| Formula | Space group | Case | Theory | Remark | Result |
|---|---|---|---|---|---|
| ordered RbMg$_{0.5}$Cd$_{0.5}$F$_{3}$ | No. 225 | - | SevenNet-l3i5+D3(BJ) (machine-learned potential) | - | lowest optical phonon at the zone centre (negative if imaginary) 68.48 cm⁻¹ |
| SrAu5Zn | I-4m2 | at 2.5 GPa | PBEsol | doubtful | density of states within about 0.2 eV of the Fermi level 0.404 states/eV per atom |